Simulation summary

When a C atom (in C3H8AlO2; bonded to 3 H and C; one of 2 alike) of the adsorbed product of the step O-AlMe(OiPr)* + H2O → O-Al(OH)(OiPr)* + CH4 (earlier: AlMe2(OiPr) monomer binds at O-H and loses Me as CH4) on α-cristobalite SiO2(101) with 4.9 single silanols per nm² (coverage 0.61 per nm²) is calculated with r2SCAN ΔSCF on r2SCAN+rVV10 geometries (remark: not checked against measurements; the product may have lower forms), the C 1s ΔBE relative to C bound to 3 H and C in gas-phase DMAI is -0.23 eV, the initial-state part of the C 1s shift (relative to C bonded to 3 H and C in gaseous AlMe2(OiPr)) is 0.25 eV and the final-state (screening) part of the C 1s shift (relative to C bonded to 3 H and C in gaseous AlMe2(OiPr)) is -0.48 eV.